When TaWSi₄(010) in No. 65 (4.0-Å-thick slab) is calculated with PBEsol, the WF is 4.47 eV.
We ran PBEsol+D3(BJ) on a sheet of α-AgF2 in Pbca (2 layers) and found that its WF is 6.93 eV.
When the (11-20) surface of WMoC2 in P-6m2 (5.8 Å film) is calculated with PBEsol, the WF is 4.53 eV.
When dhcp copper(101̄0) (6.7-Å-thick slab) is calculated with PBE, the WF is 4.64 eV. When Cu (Fm-3m) is measured, the work function is 4.48 eV (clean surface).
When TiMo(010) in No. 65 (7.0-Å-thick slab) is calculated with r2SCAN+SOC, the WF is 4.76 eV.
We ran AM05 on La₃Sc(100) in No. 44 (3.6-Å-thick slab) and found that its WF is 1.75 eV.
We ran rVV10 on a 2D slab of MoReS₃Se in No. 6 (thickness 1 layer) (remark: doubtful) and found that its WF is 4.40 eV.
When a (112̄0)-oriented film of molybdenum monocarbide (MoC) (t ≈ 7 Å, outermost C atoms replaced with Si) is calculated with LDA, the WF is 4.97 eV.